Compound; System; Theory; Average Bader charge of Sr [e]; Average Bader charge of Hf [e]; Average Bader charge of Zr [e]; Average Bader charge of O [e]
antipolar orthorhombic (Pbca) Hf0.5Zr0.5O2 with Sr on 3.12% of the cation sites and compensating vacancies on 1.56% of the O sites; clamped to the polar phase's (111) plane at -2% biaxial strain, in its own lowest orientation, one quasi-random Zr16Hf15SrO63 cell; r²SCAN+rVV10; 1.59; 2.72; 2.68; -1.35